| compound | case | theory | remark | reaction energy ΔE of the surface conversion [eV] |
|---|---|---|---|---|
| bare bixbyite In2O3(111) | reaction In* + WCl6(g) → [1 W in In's place, with 3 Cl adsorbed]* + InCl3(g) at a top In atom (originally bonded to 5 O), 1.78 nm² cell | RPBE//r2SCAN+rVV10 | not checked against measurements | -4.79 |